With r2SCAN+rVV10, we obtain for ZnBe2Te3 (space group Cmc21) a mass density of 5.34 g cm⁻³, an energy relative to competing phases of 10 meV/atom and an E_coh per atom of 3.30 eV atom⁻¹.
Calculations on tetragonal Ag8 La1 Sn4 (space group No. 140) with r²SCAN yield a mass density of 8.72 g cm⁻³, an energy relative to competing phases of 52 meV/atom, an E_coh per atom of 3.20 eV atom⁻¹ and a density of states at the Fermi energy of 0.29 per eV per atom.
With PBEsol, we obtain for rhombohedral Ca1 Co7 Hf5 Sb8 Ta1 Ti1 (space group No. 160) a mass density of 9.84 g cm⁻³, an energy relative to competing phases of 13 meV/atom and a density of states at the Fermi energy of 0.08 per eV per atom.
Calculations on trigonal Al1 O6 Te1 Y1 (space group No. 163) with r²SCAN yield a mass density of 5.28 g cm⁻³, an energy relative to competing phases of -11 meV/atom and an E_coh per atom of 5.60 eV atom⁻¹.
Calculations on orthorhombic Bi1 Mn1 O4 Pb1 (space group No. 55) with r²SCAN yield a mass density of 7.82 g cm⁻³, an energy relative to competing phases of 36 meV/atom and an E_coh per atom of 4.36 eV atom⁻¹.
Calculations on DyMnNi4 (space group F-43m) with r²SCAN yield a mass density of 9.27 g cm⁻³, an energy relative to competing phases of 13 meV/atom and a density of states at the Fermi energy of 0.81 per eV per atom.
Calculations on tetragonal Cu1 Li1 O2 (space group No. 141) with r2SCAN+U yield a mass density of 4.66 g cm⁻³ and an energy relative to competing phases of 32 meV/atom.
Calculations on rhombohedral La6 O12 Po1 (space group No. 148) with r²SCAN yield a mass density of 6.52 g cm⁻³, an energy relative to competing phases of -58 meV/atom and an E_coh per atom of 6.31 eV atom⁻¹.
With r2SCAN+rVV10, we obtain for trigonal B4 Be2 F4 H3 N5 (space group No. 143) a mass density of 1.93 g cm⁻³, an energy relative to competing phases of 18 meV/atom and an E_coh per atom of 5.61 eV atom⁻¹.
Calculations on orthorhombic As2 Bi1 Cs5 Si1 (space group No. 62) with r²SCAN yield a mass density of 4.43 g cm⁻³, an energy relative to competing phases of 15 meV/atom and an E_coh per atom of 2.33 eV atom⁻¹.
Calculations on tetragonal Bi1 Li3 Nd2 O12 Te2 (space group No. 142) with r²SCAN yield a mass density of 6.43 g cm⁻³ and an energy relative to competing phases of -2 meV/atom.
Calculations on tetragonal Ba4 Bi2 O12 Pb1 Sn1 (space group No. 83) with r²SCAN yield a mass density of 7.83 g cm⁻³, an energy relative to competing phases of 7 meV/atom and an E_coh per atom of 4.73 eV atom⁻¹.